First-principles data

With r2SCAN+rVV10, we obtain for the band of the symmetric C-H stretch of CH2 bonded to C and O (the higher in wavenumber of 2 such; one mode per cell) at the reacting site after the step O-HfCl3* + glycol → O-HfCl2(OCH2CH2OH)* + HCl (earlier: HfCl4 binds at O-H and loses Cl as HCl) on (101) surface of α-cristobalite SiO2 with 4.9 Q³ silanols/nm² (in-plane cell area of 1.6 nm²) (remark: not checked against measurements; the product may have lower forms) an IR band intensity per simulation cell (electric field along the surface normal) of 9.5 km/mol.